First-principles data

rhombohedral Bi16Se3 (0001) surface in R-3m, No. 166
functional: optB88-vdW
surface energy per unit area: 0.24 J/m2

rhombohedral TiTa3O6 (21-31) surface in R-3, No. 148
functional: r²SCAN
surface energy per unit area: 1.23 J/m2

cubic samarium pyrogermanate (Sm2Ge2O7) in Fd-3m, No. 227, (331)-oriented surface
functional: r²SCAN
remark: may be polar
surface energy per unit area: 1.43 J/m2

tetragonal Nb5Ge3 (112) surface
functional: r²SCAN
surface energy per unit area: 2.05 J/m2

monoclinic CaAlCrO4 (101) surface in P21/m, No. 11
functional: r²SCAN
surface energy per unit area: 1.26 J/m2

tetragonal Mg5InAl9Te20 (120) surface in I-4, No. 82
functional: r2SCAN+rVV10
surface energy per unit area: 0.59 J/m2

hexagonal ZrAgZn (10-10) surface in P63/mmc, No. 194
functional: r²SCAN
surface energy per unit area: 1.79 J/m2

tetragonal Pd3Pb3Bi4 (110) surface in I4/m, No. 87
functional: r2SCAN+rVV10
surface energy per unit area: 0.69 J/m2

tetragonal Sr3ZnTe4 (001) surface in P-421c, No. 114
functional: r²SCAN
surface energy per unit area: 0.41 J/m2

GdBi4CrGe6Te15 in P3, (0001) surface
functional: r2SCAN+rVV10
surface energy per unit area: 0.16 J/m2

Cs2PdI4 in P4/mmm, (101) surface
functional: r2SCAN+rVV10
surface energy per unit area: 0.19 J/m2

ErMgAu in P-62m, (11-20) surface
functional: r²SCAN
surface energy per unit area: 1.13 J/m2

orthorhombic Al2GeSe (110) surface in Pna21, No. 33
functional: r²SCAN
remark: may be polar
surface energy per unit area: 0.66 J/m2

tetragonal Sr8Sb5Br (112) surface in I-4, No. 82
functional: r2SCAN+rVV10
remark: may be polar
surface energy per unit area: 0.71 J/m2

alpha-tin monosulfide (210) surface
functional: r²SCAN
surface energy per unit area: 0.30 J/m2

Hf3TiPoTe in P4mm, (001) surface
functional: LDA
surface energy per unit area: 0.17 J/m2